Simulation summary

Th2Ni2Pd(201) surface [P4/mbm], without spin polarization by r²SCAN => surface formation energy 1.3 J/m²
Sm4AlSe2(130) surface [Cmcm] by r2SCAN+rVV10 => surface formation energy 0.9 J/m²
Al2IrO6(101) surface [Pnnm] by r²SCAN => surface formation energy 0.8 J/m²
K3BrCl2(21-32) surface [P-3m1] by r²SCAN => surface formation energy 0.2 J/m²